{"formula": "rutile SnO2", "case": "titanium substitutional on tin, M_tot = 1 μ_B at q = +1, M_tot = 0 μ_B at q = 0", "xc": "DFT-HSE06", "remark": "such values missed their lab check", "effective phonon energy at charge +1, +1/0 configuration coordinate [meV]": 29, "Franck–Condon shift dFC in charge state 0, from the geometry of charge state +1 [eV]": 1.27, "mean number of phonons emitted (Huang–Rhys factor) on relaxing in charge state 0 from the charge +1 geometry": 35, "effective phonon energy at charge 0, +1/0 configuration coordinate [meV]": 32, "free-to-bound emission linewidth at 0 K (electron capture in charge state +1) [eV]": 0.53}
{"formula": "InGaZnO4", "sg": "#10", "case": "oxygen self-interstitial paired with an oxygen self-interstitial, ordered-cation model, N↑ − N↓ equivalent to 1 μB at q = +1 and 0 μB at q = 0", "xc": "DFT-HSE06", "remark": "one charge is never the lowest (negative U); the pair isn't bound at some charges; one vibration describes it poorly; such values missed their lab check", "effective phonon energy at charge +1, +1/0 configuration coordinate [meV]": 21, "mean number of phonons emitted (Huang–Rhys factor) on relaxing in charge state 0 from the charge +1 geometry": 48, "effective phonon energy at charge 0, +1/0 configuration coordinate [meV]": 34, "free-to-bound emission linewidth at 0 K (electron capture in charge state +1) [eV]": 0.41}
{"formula": "zinc-blende ZnSe", "case": "arsenic substitutional on selenium, M_tot = 0 μ_B at q = +1, M_tot = 1 μ_B at q = 0", "xc": "DFT-HSE06", "remark": "one vibration describes it poorly; such values missed their lab check", "effective phonon energy at charge +1, +1/0 configuration coordinate [meV]": 19, "mean number of phonons emitted (Huang–Rhys factor) on relaxing in charge state 0 from the charge +1 geometry": 130, "effective phonon energy at charge 0, +1/0 configuration coordinate [meV]": 18}
{"formula": "anatase (TiO2)", "case": "zinc substitutional on titanium, M_tot = 1 μ_B at q = -1, M_tot = 0 μ_B at q = -2", "xc": "DFT-HSE06", "remark": "one charge is never the lowest (negative U); such values missed their lab check", "effective phonon energy at charge -1, -1/-2 configuration coordinate [meV]": 38, "Franck–Condon shift dFC in charge state -2, from the geometry of charge state -1 [eV]": 1.56, "mean number of phonons emitted (Huang–Rhys factor) on relaxing in charge state -2 from the charge -1 geometry": 33, "effective phonon energy at charge -2, -1/-2 configuration coordinate [meV]": 44, "free-to-bound emission linewidth at 0 K (electron capture in charge state -1) [eV]": 0.62}
{"formula": "diamond cubic Si", "sg": "Fd-3m", "case": "C on Si's site next to interstitial Cr, net spin 5 μB at charge +1 and 4 μB at charge 0, in a metastable form at charge +1", "xc": "DFT-r2SCAN", "remark": "the pair isn't bound at some charges; such values missed their lab check", "effective phonon energy at charge +1, +1/0 configuration coordinate [meV]": 23, "Franck–Condon shift dFC in charge state 0, from the geometry of charge state +1 [eV]": 0.51, "mean number of phonons emitted (Huang–Rhys factor) on relaxing in charge state 0 from the charge +1 geometry": 26, "effective phonon energy at charge 0, +1/0 configuration coordinate [meV]": 20}
{"formula": "beta-Ga2O3", "sg": "C2/m", "case": "S on O's site, on the O site with 3 Ga neighbours at a mean 1.91 Å, net spin 0 μB at charge +2 and 1 μB at charge +1", "xc": "DFT-r2SCAN", "remark": "one charge is never the lowest (negative U); one vibration describes it poorly; such values missed their lab check", "effective phonon energy at charge +2, +2/+1 configuration coordinate [meV]": 62, "effective phonon energy at charge +1, +2/+1 configuration coordinate [meV]": 34}
{"formula": "monoclinic HfO2", "sg": "P21/c", "case": "Sr on Hf's site next to interstitial Li, net spin 0 μB at charge +1 and 1 μB at charge 0", "xc": "HISS", "remark": "one charge is never the lowest (negative U); one vibration describes it poorly; such values missed their lab check", "effective phonon energy at charge +1, +1/0 configuration coordinate [meV]": 67, "mean number of phonons emitted (Huang–Rhys factor) on relaxing in charge state 0 from the charge +1 geometry": 100, "effective phonon energy at charge 0, +1/0 configuration coordinate [meV]": 43}
{"formula": "hafnon (HfSiO4)", "case": "germanium substitutional on hafnium, M_tot = 1 μ_B at q = +1, M_tot = 0 μ_B at q = 0", "xc": "DFT-r2SCAN", "remark": "one charge would lose its carrier to a band; such values missed their lab check", "effective phonon energy at charge +1, +1/0 configuration coordinate [meV]": 25, "Franck–Condon shift dFC in charge state 0, from the geometry of charge state +1 [eV]": 0.66, "mean number of phonons emitted (Huang–Rhys factor) on relaxing in charge state 0 from the charge +1 geometry": 14, "effective phonon energy at charge 0, +1/0 configuration coordinate [meV]": 31, "free-to-bound emission linewidth at 0 K (electron capture in charge state +1) [eV]": 0.48}
{"formula": "wurtzite AlN", "sg": "P63mc", "case": "Be on Al's site, net spin 1 μB at charge 0 and 0 μB at charge -1", "xc": "DFT-r2SCAN", "remark": "such values missed their lab check", "effective phonon energy at charge 0, 0/-1 configuration coordinate [meV]": 44, "Franck–Condon shift dFC in charge state -1, from the geometry of charge state 0 [eV]": 1.18, "mean number of phonons emitted (Huang–Rhys factor) on relaxing in charge state -1 from the charge 0 geometry": 17, "effective phonon energy at charge -1, 0/-1 configuration coordinate [meV]": 65, "free-to-bound emission linewidth at 0 K (electron capture in charge state 0) [eV]": 0.56}
{"formula": "beta-Si3N4", "case": "carbon substitutional on silicon paired with a carbon substitutional on silicon, μ_tot(q = +1) = 1 μB, μ_tot(q = 0) = 0 μB, q = 0 in a metastable atomic configuration", "xc": "DFT-r2SCAN", "remark": "the pair isn't bound at some charges; such values missed their lab check", "effective phonon energy at charge +1, +1/0 configuration coordinate [meV]": 75, "Franck–Condon shift dFC in charge state 0, from the geometry of charge state +1 [eV]": 0.99, "mean number of phonons emitted (Huang–Rhys factor) on relaxing in charge state 0 from the charge +1 geometry": 11, "effective phonon energy at charge 0, +1/0 configuration coordinate [meV]": 83, "free-to-bound emission linewidth at 0 K (electron capture in charge state +1) [eV]": 0.69}
{"formula": "HfZrO4", "sg": "#7", "case": "silver substitutional on hafnium, μ_tot(q = +1) = 2 μB, μ_tot(q = 0) = 1 μB, q = 0 in a metastable atomic configuration", "xc": "DFT-HSE06", "remark": "the same atoms are lower as another defect; such values missed their lab check", "effective phonon energy at charge +1, +1/0 configuration coordinate [meV]": 28, "Franck–Condon shift dFC in charge state 0, from the geometry of charge state +1 [eV]": 1.22, "mean number of phonons emitted (Huang–Rhys factor) on relaxing in charge state 0 from the charge +1 geometry": 33, "effective phonon energy at charge 0, +1/0 configuration coordinate [meV]": 32, "free-to-bound emission linewidth at 0 K (electron capture in charge state +1) [eV]": 0.54}
{"formula": "diamond-cubic Ge", "case": "substitutional arsenic paired with substitutional bismuth, M_tot = 1 μ_B at q = +1, M_tot = 0 μ_B at q = 0", "xc": "DFT-HSE06", "remark": "one charge is never the lowest (negative U); it has rearranged away from the named sites; one vibration describes it poorly; such values missed their lab check", "effective phonon energy at charge +1, +1/0 configuration coordinate [meV]": 10, "effective phonon energy at charge 0, +1/0 configuration coordinate [meV]": 13}
{"formula": "cubic InP", "sg": "#216", "case": "indium antisite on the phosphorus site, M_tot = 2 μ_B at q = +2, M_tot = 3 μ_B at q = +1", "xc": "DFT-r2SCAN", "remark": "the spin is unsure; such values missed their lab check", "effective phonon energy at charge +2, +2/+1 configuration coordinate [meV]": 10, "Franck–Condon shift dFC in charge state +1, from the geometry of charge state +2 [eV]": 0.27, "mean number of phonons emitted (Huang–Rhys factor) on relaxing in charge state +1 from the charge +2 geometry": 17, "effective phonon energy at charge +1, +2/+1 configuration coordinate [meV]": 15, "free-to-bound emission linewidth at 0 K (electron capture in charge state +2) [eV]": 0.17}